DFT results

PET-OMat-S (machine-learned potential) predicts that Ga<sub>2</sub>AlP<sub>3</sub> [Cm, No. 8] (ordered Cm structure with 50% unlike-atom pairs) has a formation energy of -0.48 eV/atom.
BEEF-vdW predicts that La<sub>2</sub>NiP [Pnma, No. 62] has a formation energy of -0.94 eV/atom.